Formula & Case & Functional & Remark & Result \\
\hline
pristine C54 TiSi$_{2}$(001) & N atom (bonded to 3 C, and to Ti of the surface) of intact adsorbed NMe3, adsorbed at a surface density of 0.64 × 10¹⁴ per cm² & RPBE ΔSCF on r2SCAN+rVV10 geometries & its lab check passed, but had no case like this; the thin slab distorts; the surface is metastable, as it has a lower form & core-level N 1s binding energy (from the Fermi level, calibrated to one measured line) 400.74 eV \\
SiH$_{3}$OC(CH$_{3}$)(CHC(CH$_{3}$)(O))* → SiH$_{2}$OC(CH$_{3}$)(CHC(CH$_{3}$)(O))* + H* on Rh(211) & - & harmonic transition-state theory on rev-vdW-DF2 & this method missed its lab check on barriers; it probably has a faster way to split; the saddle is mainly another motion than the bond's breaking & log10 of the backward rate constant in s⁻¹ (300 °C, per site at unit coverages) -5.6; log10 of the reaction probability per collision from the gas (300 °C) 0.0 \\
homogeneous gas-phase protolytic reaction between TaCl$_{5}$ and N$_{2}$H$_{4}$ producing Ta(NH$_{2}$NH)Cl$_{4}$ and HCl & - & ωB97M-V//ωB97X-D3(BJ) & - & Eckart tunneling factor at the highest transition state (100 °C) 1; Eckart tunneling factor at the highest transition state (200 °C) 1; Eckart tunneling factor at the highest transition state (300 °C) 1; Eckart tunneling factor at the highest transition state (400 °C) 1 \\
gas-phase negative ion formation via e⁻ + OsO$_{2}$Cl → OsOCl + O⁻ & - & ωB97M-V//ωB97X-D3(BJ) & not checked against measurements; includes a large, rough spin-orbit shift & thermochemical threshold energy at 0 K 4.27 eV \\
gaseous RuH2(PF3)4 & name: dihydridotetrakis(trifluorophosphine)ruthenium & PBE0-D3(BJ)//ωB97X-D3(BJ) & not checked against measurements & vertical ionization energy 10.28 eV; adiabatic ionization energy 8.90 eV; adiabatic electron affinity 0.78 eV; anion vertical detachment energy 3.65 eV \\
amorphous InZnO_x (In/Zn = 2/1) & In atom (with a share of the trapped electrons; neighbours O at 2.14, 2.26, 2.27 and 2.40 Å; nearest metal In at 2.94 Å; 3.17 Å from the defect) at interstitial H (charge -1; as a hydroxyl; nearest metals In at 2.6 Å, Zn at 2.7 Å, In at 2.7 Å, In at 2.7 Å and Zn at 2.8 Å) & r2SCAN ΔSCF & not checked against measurements; a learned potential made the glass; it may ionize in a larger cell; metals trap two of the electrons, and in HSE06 such forms are almost never as stable as charge +1; without the cell's charged background, about 0.2 eV higher per unit of positive charge & core-level In 3d binding-energy shift (relative to its element's mean in the defect-free film) -0.50 eV \\
a-HfO$_{2}$ (6.7 OH/nm²) & reaction O-[C3H9Si]* + Hf(NMe2)4 → O-Hf(NMe2)3* + [C3H9Si]NMe2 (Hf(NMe2)4 = tetrakis(dimethylamido)hafnium) at a full inhibitor layer of chlorotrimethylsilane (bound by SiMe3Cl + H* → SiC3H9* + HCl; 2.5 per nm²), 1.19 nm² supercell & rev-vdW-DF2//r2SCAN+rVV10 & not checked against measurements; an unconfirmed saddle; one patch of a glass that a learned potential made; other bonds change too & transition-state energy (relative to the separated reactants) 1.06 eV; activation barrier (from the adsorbed state) 1.80 eV \\
monoclinic Hf$_{0.75}$Zr$_{0.25}$O$_{2}$ (P21/c) & fully relaxed, single Hf$_{24}$Zr$_{8}$O$_{64}$ SQS & DFT-LDA & - & shortest edge of the pseudocubic cell 5.057 Å; middle edge of the pseudocubic cell 5.152 Å; longest edge of the pseudocubic cell 5.221 Å \\
methylated silica glass (SiCOH) with three Si atoms per methyl group (simulation cell Si$_{30}$C$_{10}$O$_{55}$H$_{30}$) & reaction Si-O + H2 → Si-H + H-O of one molecule with one Si-O bond, TS, one representative site with initial d(Si–O) = 1.61 Å and ∠Si–O–Si = 132°, attacked Si neighbors 4 O, leaving O neighbors 2 Si & r2SCAN+rVV10 & the glass is a bond-switching model & Bader charge of the attacked Si 3.22 e; Bader charge of the leaving O -1.54 e; Bader charge of the molecule's attacking H -0.60 e; Bader charge of the transferred H 0.57 e \\
CH$_{3}$CNCH$_{3}$ adsorbate on a Sc/Si-terminated ScSi(010) slab (bulk axes c < a < b) & - & rev-vdW-DF2 & the program warned about an electronic state & net Bader charge on the adsorbate -0.71 e; work function change on adsorption (one adsorbate per 1.16 nm²) -0.38 eV; highest harmonic wavenumber of the adsorbate 3020 cm-1 \\
dissociation of adsorbed CH$_{3}$CH(CH$_{3}$)NCH$_{2}$ into adsorbed CH$_{3}$CH(CH$_{3}$)NCH and H on the Al/Co-terminated CoAl(110) surface & - & harmonic transition-state theory on RPBE//rev-vdW-DF2 & - & log10 of the backward rate constant in s⁻¹ (300 °C, per site at unit coverages) 6.9; log10 of the reaction probability per collision from the gas (300 °C) 0.0 \\
interstitial O in amorphous In-Ga-Zn oxide (In:Ga:Zn = 1:1:2) & Fermi level at the conduction band minimum, against ½O2 & HSE06 (relaxed in HSE06) & a learned potential made the glass; not checked against measurements, and a related check on crystals missed & standard deviation over sites of the formation energy (charge 0) 0.20 eV; standard deviation over sites of the formation energy (charge -1) 0.34 eV; standard deviation over sites of the formation energy (charge -2) 0.43 eV \\